InGa4As5 (I-4m2) was studied in r²SCAN+D4, where its electron effective mass equals 0.04 electron masses.
Within GGA-PBEsol, BeCd2Mg2Se5 (Imm2, #44) is found to have an electron effective mass of 0.15 electron masses.